formula & space group & system & functional & remark & vacuum work function [eV] \\
\hline
Sc3VRu4 & P4/mmm & (110) surface, 8.8 Å film & r2SCAN+SOC & - & 4.17 \\
Rh3Cu & P-6m2 & (11-20) surface, 8.0 Å film & PBEsol & - & 4.61 \\
tetragonal TiNi$_{2}$Ga & P4/mmm & (110) surface, 8.5 Å thick layer & LDA & - & 4.22 \\
tetragonal BaSrRu$_{2}$O$_{6}$ & I-42m & (100) surface, 5.6 Å thick layer & r2SCAN & - & 3.99 \\
orthorhombic LuAlSi & Cmcm & (110) surface, 14.7 Å thick layer & r2SCAN+SOC & - & 4.25 \\
MgLaNiAl & - & (110) film, about 8 Å thick (on the ordered crystal's own axes), with Tl for the outermost Al & TASK & - & 3.79 \\
AuAg6Zn2 & - & (110) film, about 11 Å thick (on the ordered crystal's own axes), with In for the outermost Ag & HSE06 & doubtful: the cells may differ in a second way, such as a distortion that only some of them made, so their differences needn't come from the stated change & 4.21 \\
monoclinic Sr$_{3}$Ir$_{2}$Ga$_{4}$ & C2/m & (010) surface, 6.7 Å thick layer & PBEsol & - & 3.22 \\
trigonal Cs$_{2}$BiF$_{6}$ & P-3m1 & (10-10) surface, 16.8 Å thick layer & PBEsol & - & 5.15 \\
SrIrGe3 & I4mm & (100) surface, 13.3 Å film & r2SCAN & - & 3.91 \\
tetragonal Y$_{8}$Al & I4/mmm & (100) surface, 10.4 Å thick layer & r2SCAN & - & 3.05 \\
orthorhombic BaMgAg & Pnma & (001) surface, 9.0 Å thick layer & r2SCAN+SOC & - & 2.15 \\
tetragonal MoPd$_{7}$ & I4/mmm & (100) surface, 3.9 Å thick layer & r2SCAN & - & 4.91 \\
rhombohedral V$_{2}$IrC & R3m & (11-20) surface, 7.1 Å thick layer & HSE06 & - & 4.11 \\
Ba$_{2}$Pt & - & (11-20) film, approx. thickness 9 Å, Co instead of the outermost Pt & r2SCAN & - & 2.08 \\
tetragonal LaYAgAl & P4mm & (110) surface, 7.6 Å thick layer & PBEsol & - & 3.24 \\
PtCuAl & F-43m & (110) surface, 10.2 Å film & vdW-DF-cx & - & 4.63 \\
hexagonal CoIn$_{6}$Bi$_{2}$ & P-62m & (10-10) surface, 6.9 Å thick layer & HSE06 & - & 4.26 \\
In2Se & - & (001) film, about 9 Å thick, with Tl for the outermost In & HSE06 & - & 3.14 \\
Hf$_{2}$TaS$_{3}$Te$_{3}$ & - & P-for-Te substitution (P$_{Te}$) (site 2 of 3) in a sheet, 1-in-9 replacement & HSE12s & - & 4.85 \\
CrPd$_{2}$O$_{6}$ & - & neutral Cr-on-Pd antisite (Cr$_{Pd}$) in a sheet, supercell size: 27 atoms & PBEsol & - & 6.99 \\
rhombohedral Ti$_{3}$AgS$_{6}$ & R-3 & (11-20) surface, 5.8 Å thick layer & r2SCAN+D3(BJ)-ATM & - & 5.00 \\
monoclinic Hf$_{2}$Se$_{3}$ & C2/c & (010) surface, 5.6 Å thick layer & r2SCAN & - & 3.91 \\
rhombohedral Ru$_{2}$PtAg & R3m & (11-20) surface, 8.1 Å thick layer & PBEsol & - & 4.69 \\
tetragonal Mg$_{5}$Pd$_{4}$Sn & P4/mmm & (110) surface, 4.4 Å thick layer & BEEF-vdW & - & 4.09 \\
HfTeSe4 & - & Br substituting for Se (next to 2 Hf and 1 Te) in a sheet, 1 in 24 & AM05 & doubtful & 4.51 \\
rhombohedral BaRh$_{2}$Zn & R3m & (11-20) surface, 8.7 Å thick layer & rev-vdW-DF2 & - & 3.37 \\
B2 ScIr & - & (110) surface, 13.5 Å thick layer & PBEsol & - & 4.27 \\
Ca3ZrPd4 & P4/mmm & (110) surface, 4.8 Å film & HSE06 & - & 2.97 \\
YPtAg & - & (010) film, thickness: approx. 14 Å, indexing: ordered cell & PBEsol+U & - & 2.67 \\
monoclinic PdNiSn$_{4}$ & P2$_{1}$/c & (001) surface, 10.2 Å thick layer & r2SCAN & - & 4.26 \\
MgYTl & P-62m & (10-10) surface, 6.5 Å film & r2SCAN & - & 3.18 \\